Ta3Al2(100) surface (space group P4/mbm, #127), 17.3 Å thick film
functional: HISS+SOC
remark: doubtful: it includes the strain energy of another functional's geometry
γ_surf: 3.2 J/m²

IrPdGe2(100) surface (space group Pmn21, #31), 10.9 Å thick film
functional: r2SCAN
γ_surf: 1.6 J/m²

NiSbTe(001) surface (space group P213, #198), 9.4 Å thick film
functional: MS-PBEl
remark: doubtful: it includes the strain energy of another functional's geometry
γ_surf: 0.5 J/m²

CaRhSi (space group P4/nmm), (100) surface, 4.1 Å film
functional: PBEsol
γ_surf: 1.3 J/m²

PdAuSnBi (space group P3m1), (11-20) surface, 8.6 Å film
functional: PBEsol
γ_surf: 0.8 J/m²

Ti3Co2Ga3(10-10) surface (space group P-62m, #189), 17.1 Å thick film
functional: PBEsol
γ_surf: 2.5 J/m²

Na2ThAg2Se4(001) surface (space group C2/m, #12), 20.8 Å thick film
functional: vdW-DF2
remark: doubtful: it includes the strain energy of another functional's geometry
γ_surf: 0.3 J/m²

CaAgGa4(001) surface (space group C2/m, #12), 15.5 Å thick film
functional: r2SCAN
γ_surf: 1.0 J/m²

SnTe(10-10) surface (space group P63/mmc, #194), 11.2 Å thick film
functional: PBEsol
γ_surf: 0.3 J/m²

Ba3Sr2In4(10-11) surface (space group P-3m1, #164), 4.6 Å thick film
functional: HSE06
remark: doubtful: it includes the strain energy of another functional's geometry
γ_surf: 0.4 J/m²

Sc2FeSi2(010) surface (space group C2/m, #12), 5.9 Å thick film
functional: HISS
remark: doubtful: it includes the strain energy of another functional's geometry
γ_surf: 1.3 J/m²

IrSiTe (space group P21/c), (010) surface, 9.4 Å film
functional: HSE06
γ_surf: 1.5 J/m²

CuAl2Se4(101) surface (space group I-42m, #121), 4.8 Å thick film
functional: r2SCAN+SOC
remark: doubtful: it includes the strain energy of another functional's geometry
γ_surf: 0.5 J/m²

HfZr2 (space group P6/mmm), (10-10) surface, 4.3 Å film
functional: SevenNet-0 (machine-learned potential)
γ_surf: 1.5 J/m²

Mg2SeTe(110) surface (space group I-42d, #122), 17.5 Å thick film
functional: HISS
remark: doubtful: it includes the strain energy of another functional's geometry
γ_surf: 0.4 J/m²

Cs4CaF5(001) surface (space group I4/m, #87), 9.0 Å thick film
functional: r2SCAN
γ_surf: 0.2 J/m²

Ta2TiSiC4(11-20) surface (space group P3m1, #156), 6.5 Å thick film
functional: PET-OMAD-S (machine-learned potential)
γ_surf: 2.1 J/m²

IrRhNi2Al4 (space group R-3m), (11-20) surface, 8.3 Å film
functional: HSE06
remark: doubtful: it includes the strain energy of another functional's geometry
γ_surf: 1.6 J/m²

CaRuCuSi2(100) surface (space group I-4m2, #119), 8.0 Å thick film
functional: PBEsol
γ_surf: 1.6 J/m²

YAgSSe(10-11) surface (space group R-3m, #166), 11.2 Å thick film
functional: LDA
γ_surf: 0.9 J/m²

CoPd3(100) surface (space group I4/mmm, #139), 5.7 Å thick film
functional: LDA
remark: doubtful: it includes the strain energy of another functional's geometry
γ_surf: 2.3 J/m²

Zr2GaC(11-20) surface (space group R-3m, #166), 6.6 Å thick film
functional: r2SCAN
γ_surf: 2.2 J/m²

Pt3Cu4(001) surface (space group C2/m, #12), 12.2 Å thick film
functional: PET-OMAD-S (machine-learned potential)
γ_surf: 2.1 J/m²

Ba2CuO3(100) surface (space group Immm, #71), 7.5 Å thick film
functional: MS-PBEl
remark: doubtful: it includes the strain energy of another functional's geometry
γ_surf: 0.8 J/m²

IrRh(110) surface (space group Pmmn, #59), 4.4 Å thick film
functional: HSE06
remark: doubtful: it includes the strain energy of another functional's geometry
γ_surf: 2.5 J/m²

Sr4PbSe5(100) surface (space group I4/m, #87), 9.8 Å thick film
functional: r2SCAN
γ_surf: 0.5 J/m²

AgCu3(001) surface (space group Imma, #74), 7.4 Å thick film
functional: mBEEF
remark: doubtful: it includes the strain energy of another functional's geometry
γ_surf: 0.9 J/m²

Pt2NiAg (space group R-3m), (11-20) surface, 6.8 Å film
functional: PET-OMat-S (machine-learned potential)
γ_surf: 1.7 J/m²

Mo(001) surface (space group Pm-3n, #223), 10.6 Å thick film
functional: MS0
remark: doubtful: it includes the strain energy of another functional's geometry
γ_surf: 3.1 J/m²
observed: Mo (phase not stated): mean surface energy = 2.63 J/m² (at melting point, in vacuum, zero creep)

CsBr3(010) surface (space group Pnma, #62), 16.4 Å thick film
functional: PBEsol
γ_surf: 0.1 J/m²

Ga3Al2P3Sb2(100) surface (space group Imm2, #44), 6.1 Å thick film
functional: r2SCAN+SOC
remark: doubtful: it includes the strain energy of another functional's geometry
γ_surf: 0.8 J/m²

BaZnO2(100) surface (space group Pnma, #62), 14.9 Å thick film
functional: HSE06
γ_surf: 0.9 J/m²